Simulation summary

## TaPd$_2$ intermetallic (#71), r2SCAN structure, axes a < b < c
LAK results
Sharvin conductance per unit area through the (111) plane: 0.873 ×10¹⁵ S/m²

## Ba3Ga2Al3 (P63/mmc), r2SCAN structure
HSE results
Sharvin conductance per unit area through the (0001) plane: 0.237 ×10¹⁵ S/m²
Sharvin conductance per unit area through the (10$\bar{1}$0) plane: 0.229 ×10¹⁵ S/m²
Sharvin conductance per unit area through the (11$\bar{2}$0) plane: 0.231 ×10¹⁵ S/m²
Sharvin conductance per unit area through the (10$\bar{1}$1) plane: 0.240 ×10¹⁵ S/m²

## niobium nickel germanide (NbNiGe) (#62), r2SCAN structure, axes b < a < c
r2SCAN with spin–orbit coupling results
Sharvin conductance per unit area through the (111) plane: 0.356 ×10¹⁵ S/m²

## Pd3Pb2As (Cmc21), r2SCAN structure, axes c < b < a
GGA-PBEsol results
Sharvin conductance per unit area through the (111) plane: 0.321 ×10¹⁵ S/m²

## Zr$_5$CdPb$_3$ intermetallic (#193), r2SCAN structure
r²SCAN results
Sharvin conductance per unit area through the (0001) plane: 0.487 ×10¹⁵ S/m²
Sharvin conductance per unit area through the (10$\bar{1}$0) plane: 0.198 ×10¹⁵ S/m²
Sharvin conductance per unit area through the (11$\bar{2}$0) plane: 0.202 ×10¹⁵ S/m²
Sharvin conductance per unit area through the (10$\bar{1}$1) plane: 0.416 ×10¹⁵ S/m²

## ThCr2Si2-type SrPd$_2$Sb$_2$, r2SCAN structure
HSE results
Sharvin conductance per unit area through the (001) plane: 0.568 ×10¹⁵ S/m²
Sharvin conductance per unit area through the (100) plane: 0.442 ×10¹⁵ S/m²
Sharvin conductance per unit area through the (110) plane: 0.432 ×10¹⁵ S/m²
Sharvin conductance per unit area through the (101) plane: 0.465 ×10¹⁵ S/m²
Sharvin conductance per unit area through the (111) plane: 0.446 ×10¹⁵ S/m²

## Sc2MgGa2 (P4/mbm), r2SCAN structure
r2SCAN with spin–orbit coupling results
Sharvin conductance per unit area through the (001) plane: 0.553 ×10¹⁵ S/m²
Sharvin conductance per unit area through the (100) plane: 0.353 ×10¹⁵ S/m²
Sharvin conductance per unit area through the (110) plane: 0.350 ×10¹⁵ S/m²
Sharvin conductance per unit area through the (101) plane: 0.537 ×10¹⁵ S/m²
Sharvin conductance per unit area through the (111) plane: 0.516 ×10¹⁵ S/m²

## scandium platinum phosphide (ScPtP) (#62), r2SCAN structure, axes b < a < c
r2SCAN with spin–orbit coupling results
remark: its Fermi surface is small, so slight doping could change this greatly
Sharvin conductance per unit area through the (111) plane: 0.0441 ×10¹⁵ S/m²

## Y2Pt (Pnma), r2SCAN structure, axes b < a < c
GGA-PBEsol results
Sharvin conductance per unit area through the (001) plane: 0.352 ×10¹⁵ S/m²
Sharvin conductance per unit area through the (100) plane: 0.268 ×10¹⁵ S/m²
Sharvin conductance per unit area through the (010) plane: 0.457 ×10¹⁵ S/m²
Sharvin conductance per unit area through the (110) plane: 0.409 ×10¹⁵ S/m²
Sharvin conductance per unit area through the (101) plane: 0.298 ×10¹⁵ S/m²
Sharvin conductance per unit area through the (011) plane: 0.436 ×10¹⁵ S/m²

## Sr$_3$In$_4$Pb intermetallic (#63), r2SCAN structure, axes a < b < c
GGA-PBEsol results
Sharvin conductance per unit area through the (111) plane: 0.141 ×10¹⁵ S/m²

## B2 YCu, r2SCAN structure
r2SCAN with spin–orbit coupling results
Sharvin conductance per unit area through the (001) plane: 0.600 ×10¹⁵ S/m²
Sharvin conductance per unit area through the (110) plane: 0.664 ×10¹⁵ S/m²
Sharvin conductance per unit area through the (111) plane: 0.695 ×10¹⁵ S/m²

## tin molybdenum sulfide (SnMo$_6$S$_8$) (#148), r2SCAN structure
GGA-PBEsol results
Sharvin conductance per unit area through the (0001) plane: 0.268 ×10¹⁵ S/m²
Sharvin conductance per unit area through the (10$\bar{1}$0) plane: 0.237 ×10¹⁵ S/m²
Sharvin conductance per unit area through the (11$\bar{2}$0) plane: 0.233 ×10¹⁵ S/m²
Sharvin conductance per unit area through the (10$\bar{1}$1) plane: 0.257 ×10¹⁵ S/m²